Simulation summary

1. ZrSn2PtSe8 (space group P2/m, monoclinic): r2SCAN+D3(BJ) directionally averaged hole effective mass (harmonic mean) 0.496 m0
2. SbVO4 (space group P4/nbm): DFT (PBEsol) (remark: doubtful: the gap is so narrow that the bands may be inverted) directionally averaged hole effective mass (harmonic mean) 0.141 m0
3. NaLi5CdBr8 (space group Immm, orthorhombic): PBE+D3(BJ) (remark: doubtful) directionally averaged hole effective mass (harmonic mean) 1.311 m0
4. Mg2CdSe2S (space group Cmc21, orthorhombic): r2SCAN meta-GGA directionally averaged hole effective mass (harmonic mean) 0.582 m0, E_mix (ref. Cd3Se2S and Mg3Se2S, both Cmc21) 7.238 meV atom⁻¹
5. InGaAl2Sb4 (space group Cm, monoclinic): DFT (PBEsol) directionally averaged hole effective mass (harmonic mean) 0.078 m0, shear modulus (VRH average) 26.94 GPa, modulus of elasticity (Hill average) 68.60 GPa, Poisson's ratio (Hill) 0.273, calculated Vickers hardness (empirical relation) 4.067 GPa
6. In2AlGaO6 (space group Cm, monoclinic): DFT (PBEsol) (remark: doubtful) directionally averaged hole effective mass (harmonic mean) 2.565 m0
7. Cu3AgCl4 (space group P-43m, cubic): DFT (PBE) directionally averaged hole effective mass (harmonic mean) 0.805 m0, shear modulus (VRH average) 7.69 GPa, modulus of elasticity (Hill average) 21.76 GPa, highest Gamma-point phonon wavenumber of the calculated cell 219.7 cm-1, E_mix (ref. CuCl and AgCl, both F-43m) 8.891 meV atom⁻¹, Poisson's ratio (Hill) 0.415
8. W3MoS6Te2 (space group Pm, monoclinic): r2SCAN+D3(BJ) directionally averaged hole effective mass (harmonic mean) 0.860 m0